- CrW2, (101) thin film, thickness ≈ 12 Å, indexed as {310} in the underlying cubic cell, Mo substituted for the outermost W: GGA-PBEsol mean distance to the nearest neighbour 2.533 Å, height between the outermost atoms 10.32 Å, distance from a replaced site to the nearest atom of the rest of the film 2.413 Å
- AlAuS2(001) slab (C2/c, No. 15), 5.8 Å thick film: HSE mean distance to the nearest neighbour 2.289 Å, distance between the film's outermost nuclei 4.333 Å, shortest distance between two atoms 2.274 Å
- Au3SrSi2(100) slab (C2/m, No. 12), 21.9 Å thick film: r²SCAN mean distance to the nearest neighbour 2.584 Å, distance between the film's outermost nuclei 20.25 Å, shortest distance between two atoms 2.410 Å
- Rh5Ge2Si (Pbam), (100) surface, 13.4 Å film: r²SCAN mean distance to the nearest neighbour 2.417 Å, distance between the film's outermost nuclei 12.34 Å, shortest distance between two atoms 2.322 Å
- Rh2CuAl3 (P4/mmm), (101) surface, 11.2 Å film: r²SCAN mean distance to the nearest neighbour 2.518 Å, distance between the film's outermost nuclei 10.21 Å, shortest distance between two atoms 2.456 Å
- Al2Se3, (110) film, about 7 Å thick, with S for the outermost Se: GGA-PBEsol mean distance to the nearest neighbour 2.248 Å, height between the outermost atoms 5.968 Å, distance from a replaced site to the nearest atom of the rest of the film 2.173 Å
- NaSO4 (P-1), (001) surface, 17.3 Å film: HSE mean distance to the nearest neighbour 1.594 Å, distance between the film's outermost nuclei 16.05 Å, shortest distance between two atoms 1.437 Å
- GeO (Imm2), sheet, 2 layers: r²SCAN+rVV10 mean distance to the nearest neighbour 1.933 Å, height between the outermost atoms 8.830 Å, mean spacing of the layers 6.515 Å